{"compound": "Pt3CaSrO8", "space_group": "R3m, #160", "method": "SevenNet-0 (machine-learned potential)", "lowest optical phonon at the zone centre (negative if imaginary) [cm⁻¹]": 70.81}
{"compound": "FeCrSTe", "space_group": "P3m1, #156", "method": "GGA-PBE", "remark": "doubtful: the run may have ended in a false, metastable or unconverged electronic or spin state", "density of states within about 0.2 eV of the Fermi level [states/eV per atom]": 1.163, "mean Fermi velocity [10⁵ m/s]": 1.429, "largest spin moment on one atom [μB]": 0.000}
{"compound": "InSe (indium monoselenide)", "system": "isolated sheet", "method": "MS2", "ionization potential [eV]": 6.18}
{"compound": "Hf2CdMgO6", "space_group": "R3, #146", "method": "GGA-PBE", "volume [Å³ per atom]": 12.5}
{"compound": "Ga5AlN6", "space_group": "P3m1", "system": "-3.6% biaxial strain in the (10-10) plane, other dimensions held", "method": "r²SCAN", "static dielectric constant": 8.7}
{"compound": "alpha-Ti", "space_group": "P63/mmc", "method": "GGA-PBE", "elastic Debye temperature [K]": 406.2, "measured": "Debye temperature 420 K (α, calorimetric)"}
{"compound": "HfGeSi4N8", "space_group": "R3m, #160", "system": "-2% (10-10) biaxial strain", "method": "GFN1-xTB (tight binding)", "volume [Å³ per atom]": 9.4}
{"compound": "SnSSe", "system": "isolated sheet", "method": "HSE06", "ionization potential [eV]": 6.76}
{"compound": "Cu3ScS3", "space_group": "R-3, #148", "method": "LDA", "hole mass (harmonic mean over directions) [m_e]": 0.369}
{"compound": "K2HF", "space_group": "P4/mmm, #123", "system": "+3% (110) biaxial strain", "method": "WC", "hole mass (harmonic mean over directions) [m_e]": 1.272}
{"compound": "PtRh2", "space_group": "R32, #155", "method": "MACE-MPA-0 (machine-learned potential)", "remark": "without LO-TO splitting", "highest zone-center phonon frequency [cm⁻¹]": 195}
{"compound": "wurtzite InSb", "space_group": "P63mc", "system": "-0.8% biaxial strain in the (0001) plane", "method": "PBEsol0", "theoretical band gap [eV]": 0.62, "measured": "unstrained InSb (F-43m): band gap 0.17 eV (298 K)"}
{"compound": "GaZnLa", "space_group": "P-6m2, #187", "method": "GGA-PBEsol", "volume [Å³ per atom]": 22.3}
{"compound": "ZnHgS2", "space_group": "P3m1, #156", "system": "uniaxially strained by -1.6% along [0001]", "method": "HSE06@PBE", "theoretical band gap [eV]": 1.37}
{"compound": "Mo6SiAs", "space_group": "Pm-3, #200", "method": "MACE-MPA-0 (machine-learned potential)", "remark": "without LO-TO splitting", "highest zone-center phonon frequency [cm⁻¹]": 287}
{"compound": "MoPbO5", "space_group": "Amm2, #38", "method": "GGA-PBE", "volume [Å³ per atom]": 16.1}